Computed values

formula	space group	method	Voigt–Reuss–Hill shear modulus [GPa]	modulus of elasticity (Hill average) [GPa]	c11 [GPa]	c12 [GPa]	c13 [GPa]	c33 [GPa]
InGa5As6	P3m1	MACE-MPA-0+D3(BJ) (machine-learned potential)	31.00	80.72	117.2	45.95	38.70	130.1